| Formula | Space group | System | measured | Theory | Calculated band gap [eV] |
|---|---|---|---|---|---|
| Sn2GeMgO4 | - | sheet, εxx = +1.6%, other strain components zero, x ∥ shortest lattice vector | - | DFT-PBEsol | 2.4 |
| TlPbI3 | Cmcm, #63 | shear strain of +4.5% between the [001] and [100] directions | unstrained TlPbI3 (Cmcm): band gap 2.3 eV | DFT (LDA) | 2.0 |